| compound | space group | system | functional | remark | result |
|---|---|---|---|---|---|
| SnPd$_{7}$ | Fm$\bar{3}$m | $\mathrm{Sb_{Sn}}$ defect, 1 in every 4 substituted | PBEsol | - | N(E) within ~0.4 eV of E$_{F}$ 1.115 states/eV per atom |
| In$_{3}$NiRh$_{2}$Mg$_{3}$ | P$\bar{6}$2m | $\mathrm{Mg_{Rh}}^{0}$ defect, 27 atoms/cell | PBEsol | - | N(E) within ~0.4 eV of E$_{F}$ 0.460 states/eV per atom |
| FeCo2Ni2 | I4mm | Au substituting for Ni (next to 4 Fe and 8 Ni), 10% Au | r2SCAN | - | N(E) within ~0.4 eV of E$_{F}$ 0.821 states/eV per atom; spin polarization around the Fermi energy -65.99 %; cell spin magnetic moment 38.62 Bohr magnetons; maximum local spin moment 2.967 Bohr magnetons |
| PtIn6 | P4/mmm | Fe substituting for Pt, 1 in 4 | r2SCAN | - | N(E) within ~0.4 eV of E$_{F}$ 0.461 states/eV per atom; spin polarization around the Fermi energy -3.51 %; cell spin magnetic moment 2.572 Bohr magnetons; maximum local spin moment 2.743 Bohr magnetons |
| Ti$_{8}$C$_{3}$N$_{4}$ | C2/m | $\mathrm{B_{C}}$ defect (site 2 of 2), 1 in every 6 substituted | MS0 | - | N(E) within ~0.4 eV of E$_{F}$ 0.303 states/eV per atom |
| W$_{3}$NbS$_{3}$Se$_{5}$ | P3m1 | $\mathrm{Nb_{W}}^{0}$ defect (site 3 of 3), 36 atoms/cell | r2SCAN+rVV10 | - | N(E) within ~0.4 eV of E$_{F}$ 0.335 states/eV per atom |
| AuV$_{5}$ | Cmmm | $\mathrm{Pd_{Au}}$ defect, 1 in every 4 substituted | r2SCAN | - | N(E) within ~0.4 eV of E$_{F}$ 0.963 states/eV per atom |
| Al$_{5}$Ba$_{3}$ | P6$_{3}$/mmc | $\mathrm{In_{Al}}$ defect (3-fold site), 1 in every 20 substituted | PBEsol | - | N(E) within ~0.4 eV of E$_{F}$ 0.497 states/eV per atom |
| AgAl5 | P-3m1 | - | HSE12s | - | N(E) within ~0.4 eV of E$_{F}$ 0.337 states/eV per atom |
| Sn$_{3}$InTe$_{4}$ | P4/mmm | - | r2SCAN | - | N(E) within ~0.4 eV of E$_{F}$ 0.240 states/eV per atom |
| pentaniobium trisilicide | P6$_{3}$/mcm | $\mathrm{Li_{Si}}$ defect, 1 in every 12 substituted | r2SCAN+rVV10 | - | N(E) within ~0.4 eV of E$_{F}$ 0.606 states/eV per atom |
| AgRbBr$_{3}$ | I4/m | $\mathrm{V_{Ag}}^{0}$ defect (site 1 of 2), 30 atoms/cell | PBEsol | - | N(E) within ~0.4 eV of E$_{F}$ 0.361 states/eV per atom |
| ordered TiP$_{0.5}$Sb$_{0.5}$ | P6$_{3}$/mmc | $\mathrm{Cd_{Sb}}$ defect, 12.5% Cd doping | MS-B86bl | - | N(E) within ~0.4 eV of E$_{F}$ 0.539 states/eV per atom |
| V$_{3}$Nb$_{2}$Ta$_{2}$C$_{7}$ | R$\bar{3}$m | $\mathrm{Pb_{V}}$ defect (site 2 of 2), 11.1% Pb doping | PBEsol | - | N(E) within ~0.4 eV of E$_{F}$ 0.436 states/eV per atom |
| ordered Ir$_{3}$In$_{0.5}$Al$_{0.5}$ | P4/mmm | $\mathrm{Al_{Ir}}^{0}$ defect (next to 4 Al and 8 Ir), 32 atoms/cell | HSE06 | - | N(E) within ~0.4 eV of E$_{F}$ 0.696 states/eV per atom |
| Zr$_{8}$C$_{4}$O | P$\bar{4}$m2 | $\mathrm{V_{C}}^{0}$ defect (site 1 of 3), 26 atoms/cell | LDA | - | N(E) within ~0.4 eV of E$_{F}$ 0.608 states/eV per atom |
| rhombohedral nickel carbide | - | - | r2SCAN | - | N(E) within ~0.4 eV of E$_{F}$ 0.586 states/eV per atom |
| tantalum disulfide | R$\bar{3}$m | - | optB88-vdW | - | N(E) within ~0.4 eV of E$_{F}$ 0.483 states/eV per atom |
| Cu$_{3}$AsS$_{4}$ | P$\bar{4}$3m | $\mathrm{B_{As}}$ defect, 1 in every 4 substituted | HSE06 | - | N(E) within ~0.4 eV of E$_{F}$ 0.356 states/eV per atom |
| CdCu$_{4}$Yb | F$\bar{4}$3m | $\mathrm{V_{Cd}}^{0}$ defect, 24 atoms/cell | HSE06 | doubtful | N(E) within ~0.4 eV of E$_{F}$ 0.351 states/eV per atom |
| InLa$_{2}$MgN | P4/mmm | - | HISS | - | N(E) within ~0.4 eV of E$_{F}$ 0.207 states/eV per atom |
| Sn$_{4}$GaMg$_{3}$ | Pmmm | - | HSE06 | doubtful | N(E) within ~0.4 eV of E$_{F}$ 0.344 states/eV per atom |
| CoRhW$_{2}$ | I4/mmm | $\mathrm{Zr_{W}}$ defect, 1 in every 16 substituted | HSE06 | - | N(E) within ~0.4 eV of E$_{F}$ 0.449 states/eV per atom |
| tungsten triselenide | Cmcm | - | rVV10 | - | N(E) within ~0.4 eV of E$_{F}$ 0.501 states/eV per atom; G$_{VRH}$ 20.00 GPa; Hill-averaged Young's modulus 50.28 GPa; highest Γ-point phonon frequency of the simulation cell 313.2 1/cm; Poisson's ratio ν$_{H}$ in the Hill approximation 0.257 |